Task: estimate the HSE06 result for V_Sn in rutile stannic oxide (P42/mnm) (charge -2, spin 1, about Ci symmetry, nucleus: Sn with 6 O at 2.02 to 2.08 Å, 2.07 Å from the atom with the most spin, mean of 2 alike) (remark: this charge is never the stable one; the isotropic part lacks core polarization).
Answer: isotropic component of the tin-119 hyperfine tensor 117 MHz and anisotropic ¹¹⁹Sn hyperfine coupling constant b (A∥ = a + 2b) 2.74 MHz

Task: estimate the HSE06 result for the (N_O–Sn_Ga) defect complex in IGZO (InGaZnO4) (P2/m) (Ga and Zn ordered in rows, charge +1, spin 1/2, on the O site with 2 Ga and 2 Zn at a mean 2.03 Å, about C1 symmetry, nucleus: Sn with 4 O at 1.96 to 2.14 Å and 1 N at 2.03 Å, part of the defect, 2.03 Å from the atom with the most spin) (remark: the isotropic part lacks core polarization).
Answer: isotropic component of the tin-119 hyperfine tensor 397 MHz and anisotropic ¹¹⁹Sn hyperfine coupling constant b (A∥ = a + 2b) 10.7 MHz

Q: What does HSE06 give for Sn_Hf in baddeleyite-type hafnium dioxide (charge -1, spin 1/2, about C1 symmetry, nucleus: Sn with 6 O at 2.06 to 2.37 Å, part of the defect and with the most spin) (remark: this charge is never the stable one; the isotropic part lacks core polarization)?
A: The isotropic component of the tin-119 hyperfine tensor is -25721 MHz and the anisotropic ¹¹⁹Sn hyperfine coupling constant b (A∥ = a + 2b) is -73.0 MHz.

Q: What does DD-PBE0 on HSE06 geometries give for the (F_O–Sn_Si) defect complex in α-quartz silicon dioxide (P3221) (charge 0, spin 1/2, about C1 symmetry, nucleus: Sn with 3 O at 1.93 to 1.97 Å, part of the defect and with the most spin) (remark: the isotropic part lacks core polarization)?
A: The isotropic component of the tin-119 hyperfine tensor is -15827 MHz and the anisotropic ¹¹⁹Sn hyperfine coupling constant b (A∥ = a + 2b) is -324 MHz.

Task: estimate the HSE06 result for the (Sn_Si–Fe_i) defect complex in silicon (Si) (charge +1, spin 3/2, about C2v symmetry, nucleus: Sn with 4 Si at 2.53 to 2.61 Å and 1 Fe at 2.76 Å, part of the defect, 2.76 Å from the atom with the most spin) (remark: the isotropic part lacks core polarization).
Answer: isotropic component of the tin-119 hyperfine tensor -36.2 MHz and anisotropic ¹¹⁹Sn hyperfine coupling constant b (A∥ = a + 2b) -23.7 MHz

Q: What does r²SCAN on HSE06 geometries give for Sn_Si in beta-silicon nitride (P63/m) (charge -1, spin 1/2, about Cs symmetry, nucleus: Sn with 4 N at 2.03 to 2.11 Å, part of the defect and with the most spin) (remark: this charge is never the stable one; the isotropic part lacks core polarization)?
A: The isotropic component of the tin-119 hyperfine tensor is -12130 MHz and the anisotropic ¹¹⁹Sn hyperfine coupling constant b (A∥ = a + 2b) is -193 MHz.

Task: estimate the DD-PBE0 on HSE06 geometries result for Sn_Zn in zinc(II) oxide (ZnO) (charge +1, spin 1/2, about C3v symmetry, nucleus: Sn with 4 O at 2.01 to 2.02 Å, part of the defect and with the most spin) (remark: probably depends on the cell's size; the isotropic part lacks core polarization).
Answer: isotropic component of the tin-119 hyperfine tensor -8421 MHz and anisotropic ¹¹⁹Sn hyperfine coupling constant b (A∥ = a + 2b) -0.76 MHz